Simulation summary

r2SCAN+rVV10 with HSE06 band edges run on wurtzite cadmium sulfide [P6_3mc], vanadium at the Cd position (remark: a charge may not be stable; this method missed its lab check) finished: max. stable charge state q = 2 e
r2SCAN with semicore states run on amorphous In-Ga oxide (In:Ga = 1:1), O atom (bonded to 2 In and 1 Ga at 1.89 to 2.13 Å), defect-free, quenched sample 8 (remark: such values missed their lab check; a learned potential made the glass) finished: electric quadrupole coupling constant C_Q of the O-17 nucleus = 3.24 MHz